Simulation summary

Compound & Symmetry & Case & Method & Workfunction [eV] \\
\hline
Nb$_2$N$_3$ & P$\bar{4}$m2 & (100)-oriented surface & r²SCAN & 3.45 \\
Ba$_2$Cu$_3$Ag & Imm2 & (110)-oriented surface & r²SCAN & 2.64 \\
K$_4$La$_{10}$Te$_{11}$ & P$\bar{3}$m1 & (0001)-oriented surface & r2SCAN+rVV10 & 2.39 \\
Y2Ge5 & Pmmn & (111) surface & r²SCAN & 3.95 \\